Simulation summary

formula  case  functional  remark  shortest Zn-Ir distance from the solute [Å]  net Bader charge of the Zn solute [e]  Hirshfeld magnetic moment of the Zn solute [μ_B]  Voronoi volume V_V of solute Zn [Å^3]
Zn at the Ir/TiN coincidence phase boundary with (111) planes facing each other and Ti-terminated TiN  most stable solute position, Γ = 1/1.02 atoms/nm², 16:13 interface supercell, twisted by 13.9°, TiN lattice strained 0.8% and 0.8%  r²SCAN  an idealized interface, with no sites tried inside the TiN  2.70  0.67  0.00  14.6